compound, symmetry, case, expt., theory, remark, computed band gap [eV]
monoclinic sodium nickel oxide, -, -2.4% biaxial strain in the (001) plane, -, PBEsol, -, 0.00
BaSrZr2O6, Pmm2, -1% uniaxial strain along [100], -, PW91, -, 3.34
Ge5Si3, P3m1, +1.2% uniaxial strain along [1-100], -, PBE0, -, 1.37
elpasolite Cs2NaLuCl6, Fm-3m, -, -, HSE06@PBE, -, 6.91
CaZn2P2, P-3m1, -1% biaxial strain in the (0001) plane, -, PBEsol0, -, 2.09
MoSeTe, P-6m2, -, -, HSE06@PBE, -, 0.98
InGaZnO4, R3m, -, InGaZnO4 (R-3m): band gap = 3.5 eV (single crystal), HSEsol, -, 2.68
GeSiO4, Cmmm, +0.8% biaxial strain in the (001) plane, -, GW (G₀W₀@PBE), -, 4.93
antiperovskite La3InN, Pm-3m, -1.2% biaxial strain in the (001) plane, -, PBEsol, -, 0.00
GeSi5, P3m1, -1% biaxial strain in the (0001) plane, -, GFN1-xTB (tight binding), -, 0.39
platinum diarsenide, P-3m1, started as P31m, "PtAs2 (Pa-3): band gap = 0.5 eV (ceramic, thermal gap, approximate, resistivity vs temperature)", HSE06, -, 0.00
hexagonal GST-147, -, "-2.4% biaxial strain in the (0001) plane, other dimensions held", "GeSb4Te7 (amorphous): optical gap = 0.5 eV (film, optical transmission)", rVV10, doubtful: the gap is so narrow that the bands may be crossed or inverted, 0.13